Computed values

According to r2SCAN meta-GGA, the (101) surface of MoSi2-type Ti2Pd (space group I4/mmm) (11.8 Å film) has a DOS near E_F (about ±0.2 eV) of 0.927 states/eV per atom.
At the r2SCAN+D3(BJ) level, a Br dopant on a Cl site (3-fold site) in AgCl6Na (space group No. 2) (on 1 of 24 sublattice sites) shows a cell parameter a of 4.047 Å, a lattice parameter b of 6.739 Å, a lattice constant c of 8.465 Å, a mean shortest interatomic distance from the doping site of 2.455 Å and a relative change in volume per atom of 1.305 %.
According to r2SCAN meta-GGA, CdHgZn5Te7 (space group R3m) has a cell parameter a of 4.407 Å and a lattice constant c of 76.01 Å.
At the r2SCAN-L level, a neutral Se vacancy defect (site 2 of 3) in Pt2Se3 (space group No. 12) (30-atom supercell) shows a DOS near E_F (about ±0.4 eV) of 0.366 states/eV per atom.
At the r2SCAN meta-GGA level, a Mn dopant on an Ag site in AgCl6Na2Sb (space group No. 146) (on 1 of 4 sublattice sites) shows a cell parameter a of 6.911 Å, a lattice constant c of 18.64 Å, an average distance from the dopant site to its 6 nearest neighbors of 2.543 Å and a relative change in volume per atom of -0.353 %.
At the DFT (PBEsol) level, a Fe dopant on a Mo site (next to 6 Al and 8 Mo) in Al3Mo4 (space group No. 139) (on 1 of 20 sublattice sites) shows a substitution energy of 0.36 eV.
At the r2SCAN meta-GGA level, an Ir dopant on a Pt site (site 3 of 3) in PdPt5V4 (space group No. 123) (doped with 20% iridium) shows a cell parameter a of 2.710 Å, a lattice constant c of 19.33 Å, an average distance from the dopant site to its 12 nearest neighbors of 2.670 Å and a relative change in volume per atom of -0.418 %.
At the r2SCAN meta-GGA level, the (100) surface of Mn2CoAl2B2 (space group Cmmm) (5.7 Å film) (remark: doubtful: the cells may differ in a second way, such as a distortion that only some of them made, so their differences needn't come from the stated change) shows a slab thickness d between the centres of the outermost atoms of 4.814 Å.
At the r2SCAN meta-GGA level, the (010) surface of Lu2Pt (space group Pnma) (9.2 Å film) shows a γ_surf of 1.26 J/m².
According to DFT (PBEsol), As2Ba2MnO8 (space group No. 2) has a highest spin moment of any atom of 4.140 Bohr magnetons.
According to rVV10, a Nb dopant on a Ta site (site 1 of 3) in 4Ha-Se2Ta (on 1 of 12 sublattice sites) has a substitution energy of -0.21 eV.
According to HSE06 hybrid DFT, Al8PdTi2 (space group No. 123) has a DOS near E_F (about ±0.4 eV) of 0.372 states/eV per atom.
According to HSE06 hybrid DFT, GaHgNaO4Zn (space group No. 82) has a direction-averaged hole mass m_h (harmonic mean) of 0.807 mₑ and an E_mix (ref. NaHg2GaO4 and NaZn2GaO4, both I-42m) of -10.99 meV per atom.
According to r2SCAN+rVV10, the (100) surface of LaRhNiAl2 (space group P4/nmm) (6.4 Å film) (remark: doubtful) has a DOS near E_F (about ±0.2 eV) of 0.714 states/eV per atom.
According to DFT (PBEsol), the (001) surface of Sc2FeAl4Ge2 (space group I4/mmm) (9.4 Å film) (remark: doubtful) has a DOS near E_F (about ±0.2 eV) of 0.337 states/eV per atom.
At the r2SCAN meta-GGA level, CaFeO8PtSr3 (space group No. 38) shows an average distance from Ca to its 9 nearest neighbors of 2.636 Å.
At the PET-OMat-S (machine-learned potential) level, TiNiGe (space group P-62m) shows an elastic stiffness constant C44 of 96.99 GPa and a ν (Hill average) of 0.300.
According to SG4, Al6As5N (space group No. 157) has an average electron effective mass of 0.13 mₑ.
At the PBEsol+DMFT level, the (101) surface of Rb2NiBr4Cl2 (space group I4/mmm) (5.8 Å film) shows a calculated band gap E_g of 0.64 eV.
At the r2SCAN meta-GGA level, the (11-20) surface of F6PdRb (space group No. 166) (slab thickness = 3.9 Å) shows a DOS near E_F (about ±0.2 eV) of 1.746 states/eV per atom.
At the HISS+SOC level, Pd5Sn (space group R32) shows a mean atomic volume of 15.5 Å³ per atom.
At the r2SCAN-L level, an Au dopant on a Ta site (6-fold site) in AlC3Ta4 MAX phase (doped with 12.5% gold) shows a DOS near E_F (about ±0.4 eV) of 0.325 states/eV per atom.
At the r2SCAN+SOC level, a neutral Ge vacancy defect (next to 2 Ge, 4 Ir and 2 Ni) in Ge2IrNi (space group No. 26) (32-atom supercell) shows a DOS near E_F (about ±0.4 eV) of 0.377 states/eV per atom.
At the r2SCAN+rVV10 level, a neutral Fe vacancy defect (14-fold site) in Fe3Ge2Zr (space group No. 194) (36-atom supercell) shows a DOS near E_F (about ±0.4 eV) of 0.632 states/eV per atom, a spin polarisation in the vicinity of the Fermi level of -9.23 % and a highest spin moment of any atom of 2.848 Bohr magnetons.